Calculated properties

Compound; Symmetry; Functional; Result
CdNa2SiSe4; I-42m; TASK; harmonic mean of the directional hole effective masses 1.069 mₑ
HgCd3BeS5; P1; r2SCAN; "harmonic mean of the directional hole effective masses 0.444 mₑ; ΔH_mix relative to BeCd4S5 (I-4) and BeHg4S5 (I-4) 0.104 meV/atom"